First-principles data

DFT-PBE gives alpha-aluminium fluoride (space group R$\bar{3}$c) (at 8 GPa) a calculated lowest direct band-gap energy E$_{dir}$ of 8.424 eV. Experimentally, AlF3 (R-3c) at ambient pressure has a band gap of 11.0 eV (approximate value).
DFT-HSE06 gives ordered YSc$_{0.5}$Al$_{0.5}$N$_2$ (space group R$\bar{3}$m) a calculated lowest direct band-gap energy E$_{dir}$ of 2.370 eV.
HSE06@PBE predicts that YLuO3 (space group P3m1) (+3% biaxial strain in the (0001) plane) has a calculated lowest direct band-gap energy E$_{dir}$ of 5.680 eV.
PBE0 gives orthorhombic cesium lead tribromide (space group Pnma) (+2.4% biaxial strain in the (001) plane) a calculated lowest direct band-gap energy E$_{dir}$ of 4.510 eV.